Q: What does RPBE//r2SCAN+rVV10 give for originally adsorbate-free NiSi(010) (space group setting Pnma, shortest cell edge b) after an uptake of 28.3 H atoms/nm² (1.13 nm² cell) (remark: a rebuilt layer, which a real surface needn't reach; the starting surface has a lower form)?
A: The work function is 4.42 eV and the change in work function from the unmodified surface is -0.13 eV.

Q: What does harmonic transition-state theory on rev-vdW-DF2 give for the reaction Rh(cyclo[CCH2CH2CHCHCH2CH2CH])* → Rh* + cyclo[CCH2CH2CHCHCH2CH2CH]* on Rh(211) (remark: this method missed its lab check on barriers; DFT didn't follow the whole path; the saddle is mainly another motion than the bond's breaking)?
A: The log10 of the forward rate constant in s⁻¹ (200 °C) is -2.5, the log10 of the forward rate constant in s⁻¹ (300 °C) is 0.1, the log10 of the forward rate constant in s⁻¹ (400 °C) is 2.0 and the log10 of the backward rate constant in s⁻¹ (300 °C, per site at unit coverages) is 1.4.

Q: What does HSE06 + one-dimensional multiphonon theory give for vanadium replacing Hf in monoclinic hafnium oxide in P2<sub>1</sub>/c (net spin 1 μB at charge +2 and 0 μB at charge +1) (remark: the same atoms are lower as another defect; the host also self-traps holes; such values missed their lab check badly, and real capture can be far faster)?
A: The direct multiphonon capture cross-section at 300 K (hole capture at charge +1) is 4.5e-20 cm², the direct multiphonon capture cross-section at 150 K (hole capture at charge +1) is 4.4e-22 cm², the direct multiphonon capture cross-section at 450 K (hole capture at charge +1) is 3.9e-19 cm², the direct multiphonon capture coefficient at 300 K (hole capture at charge +1) is 3e-13 cm³/s and the activation energy of the capture cross-section near 300 K (hole capture at charge +1) is 0.15 eV.

Q: What does PBEsol ΔSCF on r2SCAN+rVV10 geometries give for an O atom (bonded to H and N) of gaseous nitric acid (HNO3) (isolated molecule)?
A: The core-level O 1s binding energy (from the vacuum level, calibrated to one measured line) is 541.12 eV and the core-level O 1s binding-energy shift (relative to O bonded to 2 H in gaseous H2O) is 1.22 eV.

Q: What does one-shot HSE06 on r2SCAN+rVV10 orbitals and geometries give for an unsupported 8-cation-layer Hf<sub>0.5</sub>Zr<sub>0.5</sub>O<sub>2</sub> (011) slab cleaved from the monoclinic P21/c phase (Hf and Zr in alternate planes, at -3% biaxial strain, bare) (remark: not checked against measurements; the k-mesh can miss a band edge)?
A: The ionisation energy (face with the higher vacuum level) is 8.06 eV, the ionisation energy (face with the lower vacuum level) is 7.97 eV, the electron affinity (face with the higher vacuum level) is 2.51 eV, the electron affinity (face with the lower vacuum level) is 2.42 eV and the calculated band gap (counting any surface states) is 5.55 eV.

Q: What does RPBE//rev-vdW-DF2 give for the reaction Cu(acac)2* → Cu(CH3C(O)CHC(CH2)O)(acac)* + H* on Al-terminated θ-CuAl2(001) precovered with 5.5 C2H5 per nm² (1.83 nm² cell, acac: acetylacetonate) (remark: the surface itself rearranges; it may split as it lands; the layer rearranges into a higher form than its reference, and a lower one may exist; the reactant is unbound in this method, so this means little)?
A: The activation barrier from the adsorbed reactant is 4.50 eV.

Task: estimate the r2SCAN meta-GGA result for the (110) face of cubic ruthenium aluminide (RuAl) in Pm-3m (16.9 Å slab, relaxed in the 1×1 cell, cut between atomic planes 2.11 Å apart, with Ru and Al outermost on both sides, for the Al atom 0.02 Å below the outermost atom) (remark: r2SCAN probably overstates the clean faces' magnetism).
Answer: outward displacement from the bulk site -0.04 Å, lateral displacement from the bulk site 0.00 Å, Bader charge 1.64 e, shortest Al-Ru distance 2.562 Å and atomic magnetic moment 0.01 μB

Q: What does HSE06-D3//r2SCAN+rVV10 give for ZnEt2 adsorbed on amorphous InGaZnO4 with 6.9 OH per nm² (coverage 0.43 per nm², intact) (remark: not checked against measurements; one small patch, and a learned potential made the glass; the surface is metastable, as it has a lower form)?
A: The adsorption energy (negative if bound) is -1.25 eV.

Q: What does PBEsol ΔSCF on r2SCAN+rVV10 geometries give for a C atom (in a molecule with no bond to the surface; bonded to 2 H, O and C) of intact adsorbed EtOH on low-cristobalite SiO<sub>2</sub> (101) facet carrying trimethylsilyloxy groups at 2.4/nm² and OH at 2.4/nm² (coverage 0.61 per nm²) (remark: not checked against measurements; one of several forms of this termination)?
A: The core-level C 1s binding-energy shift (relative to C bonded to 2 H, O and C in gaseous EtOH) is -1.17 eV.

Q: What does r2SCAN + T-matrix and Boltzmann transport give for Si replacing P in zincblende boron phosphide (charge -1, no free-carrier scattering, 1e20 defects/cm³) (remark: this method missed its lab check on dopants that give free carriers; the change in the bonds probably reaches beyond the atoms calculated)?
A: The mean phonon-defect scattering rate (1.5 THz) is 0.0015 ns⁻¹, the mean phonon-defect scattering rate (2 THz) is 0.0046 ns⁻¹, the mean phonon-defect scattering rate (3 THz) is 0.023 ns⁻¹, the mean phonon-defect scattering rate (4 THz) is 0.074 ns⁻¹, the mean phonon-defect scattering rate (6 THz) is 0.74 ns⁻¹ and the mean phonon-defect scattering rate (8 THz) is 6.1 ns⁻¹.

Task: estimate the r2SCAN+rVV10//rev-vdW-DF2 result for Si-terminated Mo<sub>3</sub>Si(110) slab with adsorbed cyclo[CH(SiH<sub>3</sub>)CHCHCHCH] (remark: the same calculation in rev-vdW-DF2 missed its lab check on binding energies).
Answer: harmonic free energy of adsorption at 10 Pa (200 °C) -0.70 eV, harmonic free energy of adsorption at 10 Pa (300 °C) -0.39 eV and harmonic free energy of adsorption at 10 Pa (400 °C) -0.08 eV

Q: What does rev-vdW-DF2 give for interstitial carbon just below the tantalum (110) surface (1.6 C atoms/nm², most stable site 2.15 to 4.3 Å deep)?
A: The height of C above the clean surface's top atoms is -3.37 Å, the distance from C to the nearest Ta is 2.06 Å and the Bader charge of C is -1.80 e.

Q: What does TASK give for an O vacancy with 2 N in place of 2 O beside it near the interface of amorphous HfO2 on amorphous In2O3 (0.6 Å into the amorphous In2O3 from interface 1) (remark: one site in one model; a metastable level in HSE06; the glass itself may hold the carrier; includes a wider rearrangement of the stack; an unsure charge correction; the same calculation in HSE06 missed its lab check)?
A: The transition level above valence band of amorphous In2O3 (+2/+1) is 1.80 eV.

Q: What does r2SCAN + Boltzmann transport give for hexagonal Ni3 Sn1 in P6<sub>3</sub>/mmc (remark: this method missed its lab check)?
A: The phonon-limited resistivity at 295 K (along a) is 16.9 μΩ cm, the phonon-limited resistivity at 295 K (along c) is 6.91 μΩ cm and the phonon-limited resistivity at 295 K (averaged over directions) is 11.4 μΩ cm.

Task: estimate the ωB97X-D3(BJ) result for gaseous SbFBr2⁺ (doublet, cation of: dibromofluoroantimony).
Answer: zero-point energy 0.100 eV

Task: estimate the r2SCAN with HSE06 band edges result for the Ni interstitial in wurtzite beryllium oxide in P6<sub>3</sub>mc (remark: a lower state may be missing; less sure for a partly filled d or f shell; an unsure finite-size correction; the host's gap may be too narrow).
Answer: transition level above valence band (+2/+1) 3.98 eV and transition level below conduction band (+2/+1) 5.59 eV

Q: What does r2SCAN with semicore states give for an O atom (bonded to 1 In, 1 Ga and 1 Zn at 1.82 to 2.05 Å) in amorphous 1:3:2 indium-gallium-zinc oxide (defect-free, quenched sample 3) (remark: such values missed their lab check; a learned potential made the glass)?
A: The quadrupole coupling C_Q of ¹⁷O is 4.56 MHz.

Q: What does PBE0-D3(BJ)//ωB97X-D3(BJ) give for the ionizing electron–Sb(CF<sub>3</sub>)<sub>3</sub> collision producing Sb(CF<sub>3</sub>)<sub>2</sub> + CF<sub>3</sub>⁺ + 2e in the gas phase (remark: not checked against measurements)?
A: The thermochemical threshold energy at 0 K is 11.28 eV.

Task: estimate the ωB97M-V without VV10//ωB97X-D3(BJ) result for gaseous MgO (name: magnesium monoxide) (remark: spin-contaminated).
Answer: dipole moment 3.46 D

Q: What does r2SCAN+rVV10//rev-vdW-DF2 give for CH<sub>2</sub>CHCH<sub>2</sub>* → CH<sub>2</sub>CCH<sub>2</sub>* + H* on Mo(321) (remark: the same calculation in rev-vdW-DF2 missed its lab check)?
A: The activation barrier from the adsorbed reactant is 0.92 eV.

Task: estimate the HSE06 (partly with r2SCAN force constants) + T-matrix and Boltzmann transport result for Ta replacing Ga in hexagonal gallium nitride (charge +2, no free-carrier scattering, 1e20 defects/cm³) (remark: the same calculation in r2SCAN missed its lab check on dopants that give free carriers; the defect's scattering is probably a little low; from a small supercell, whose images affect the defect strongly).
Answer: mean phonon-defect scattering rate from the force-constant change alone (1 THz) 0.044 ns⁻¹, mean phonon-defect scattering rate from the force-constant change alone (1.5 THz) 0.23 ns⁻¹, mean phonon-defect scattering rate from the force-constant change alone (2 THz) 0.71 ns⁻¹, mean phonon-defect scattering rate from the force-constant change alone (3 THz) 3.5 ns⁻¹, mean phonon-defect scattering rate from the force-constant change alone (4 THz) 11 ns⁻¹ and mean phonon-defect scattering rate from the force-constant change alone (6 THz) 33 ns⁻¹

Q: What does r2SCAN on r2SCAN+rVV10 geometries give for the reaction B-O + NH3 → B-NH2 + H-O of one molecule with one B-O bond in BPSG dielectric containing three boron and two phosphorus atoms per 14 silicon atoms (represented by Si<sub>28</sub>B<sub>6</sub>P<sub>4</sub>O<sub>75</sub>) (at one 1.36 Å bond picked as typical, with the attacked B bonded to 3 O, and the leaving O to 1 B and 1 Si at an angle of 127° to the bond) (remark: not checked against measurements; the glass is a bond-switching model)?
A: The energy of the molecule beside the bond before it reacts (relative to the free gas and the empty glass) is -0.56 eV.

Task: estimate the RPBE//r2SCAN+rVV10 result for the etch step (*Si)3SiF + CF3(g) → (*Si)2SiF(CF3) + *Si• (CF3• breaking the Si-Si back bond) on (111) surface of silicon with one F atop every top-layer Si atom (1.15 nm² cell) (remark: r2SCAN+rVV10 missed its lab check on barriers; semilocal DFT tends to lower or remove radicals' barriers).
Answer: activation barrier (from the adsorbed state) 1.01 eV, transition-state energy (relative to the separated reactants) 1.16 eV and overall barrier (largest rise from any state to a later one) 1.16 eV

Task: estimate the rev-vdW-DF2//r2SCAN+rVV10 result for the removal of one surface atom as TiO2(g) on initially bare TiN(100), after adsorbing 16.8 O per nm² (0.71 nm² cell) (remark: not checked against measurements; a rebuilt layer, which a real surface needn't reach; an upper bound; the slab may be too thin).
Answer: removal energy (at the easiest site found, with any ligands taken from the surface) 5.92 eV

Q: What does r2SCAN on r2SCAN+rVV10 geometries give for reacted SiH3Cl (split into ClSi (on Ru) and 3 × H (on Ru)) on clean (0001) surface of ruthenium (coverage 0.99 per nm²) (remark: other products may be lower)?
A: The work function with the adsorbate is 5.08 eV.

Task: estimate the DD-PBE0 on r2SCAN geometries result for an extra Ru atom in amorphous Zn2SiO4 (charge +2, Fermi level at mid-gap, mean over cells' lowest sites) (remark: not checked against measurements; a learned potential made the glass).
Answer: solution energy (against a free Ru atom) -4.08 eV

Task: estimate the DD-PBE0 on r2SCAN+rVV10 geometries result for rutile TiO2 with 1 Sb for Ti and 1 N for O in 8 formula units (lowest arrangement found, stress-free, space group Imm2) (remark: not checked against measurements).
Answer: calculated band gap 2.82 eV

Task: estimate the r2SCAN meta-GGA result for (Mg, Si) co-doped layered hexagonal GaN with 16.7% Mg and 16.7% Si on the cation sites, layers held flat (stress-free, one quasi-random Ga32Mg8Si8N48 cell) (remark: not checked against measurements).
Answer: lattice constant a 3.309 Å and lattice constant c 4.564 Å

Task: estimate the r2SCAN+rVV10 with PBEsol's Born charges and ε∞ result for an anatase-based superlattice with TiO<sub>2</sub> and HfO<sub>2</sub> layers parallel to the (001) plane (3 and 1 cation planes in turn, stress-free, space group C2, the ideal anatase cell's axes a ≤ b, single domain at 0 K and fixed strain) (remark: this method missed its lab check; functionals disagree on whether it's polar; the cell is polar, so this may be a frozen ferroelectric's response; its symmetry isn't settled).
Answer: mean static permittivity 50.4, static permittivity normal to the layers 22.4, static permittivity along a 64.4, static permittivity along b 64.4 and static permittivity along c 22.5

Task: estimate the DD-PBE0 on HSE06 geometries result for the P vacancy in cubic indium phosphide in F-43m (charge +2, spin 1/2, about C3v symmetry, nucleus: P with 4 In at 2.51 to 2.59 Å, 5.05 Å from the atom with the most spin, mean of 3 alike) (remark: this charge is never the stable one; the isotropic part lacks core polarization).
Answer: isotropic ³¹P hyperfine coupling a 2.15 MHz and axial ³¹P hyperfine coupling b (A∥ = a + 2b) 5.58 MHz

Q: What does r2SCAN with semicore states give for an O atom (bonded to 3 Ga at 1.86 to 2.02 Å) in amorphous 1:4:1 indium-gallium-zinc oxide (defect-free, quenched sample 1) (remark: such values missed their lab check; a learned potential made the glass)?
A: The quadrupole coupling C_Q of ¹⁷O is 4.77 MHz.

Task: estimate the r2SCAN meta-GGA result for a Zn atom (bonded to 4 O at 1.96 to 2.10 Å) in amorphous Ga-Zn mixed oxide with a molar Ga-to-Zn ratio of 1:5 (defect-free, quenched sample 1) (remark: such values missed their lab check; a learned potential made the glass).
Answer: quadrupole coupling C_Q of ⁶⁷Zn 26.4 MHz and field-gradient asymmetry η 0.11